DFT results

* trigonal SrCoAsO6 (P312), (11-20) facet, 9.7 Å film: hybrid DFT (HSE06) ionization energy 8.1 eV
* monoclinic InClBr2 (C2), isolated sheet, 1 layer: HSE06+D3 ionization energy 8.3 eV
* rhombohedral CdAt2 (R-3m), isolated sheet, 4 layers: LAK ionization energy 5.9 eV
* hexagonal LaSF (P-6m2), (11-20) facet, 8.2 Å film: vdW-DF-cx ionization energy 5.4 eV
* monoclinic Mo2S2SeTe (Pm), isolated sheet, 1 layer: DFT (r2SCAN) (remark: doubtful) ionization energy 5.3 eV
* zircon-type ScVO4, (110) facet, 4.8 Å film: HISS ionization energy 9.5 eV
* Rb2CdZn2S4 (C2/m), (010) surface, 5.8 Å film: r²SCAN+D4 ionization energy 3.8 eV
* monoclinic HgPtCl6 (C2/m), isolated sheet, 1 layer: SCAN+rVV10 ionization energy 7.0 eV
* tetragonal Cs2RuO2Cl4 (I4/mmm), (100) facet, 7.2 Å film: HISS+SOC ionization energy 8.3 eV
* Sc2CoAs (Amm2), (110) surface, 7.8 Å film: DFT (PBEsol) ionization energy 3.6 eV
* tetragonal Sr2Ca2Bi2S (I4/mmm), (100) facet, 10.3 Å film: BEEF-vdW ionization energy 3.5 eV
* HfSn2S6 (P-31m), sheet, 3 layers: HSE06+D3 ionization energy 7.5 eV
* hexagonal Na3Ba3As2Bi (P-62m), (10-10) facet, 7.1 Å film: DFT (r2SCAN) ionization energy 2.2 eV
* tetragonal Rb2MgCl2I2 (I4/mmm), (100) facet, 5.1 Å film: DFT (r2SCAN) ionization energy 5.9 eV
* monoclinic Rb2In2As2O (C2/m), (010) facet, 8.6 Å film: DFT (r2SCAN) ionization energy 4.1 eV
* Cs2NaFeCl6 double perovskite, (110) facet, 14.5 Å film: DFT (r2SCAN) ionization energy 6.7 eV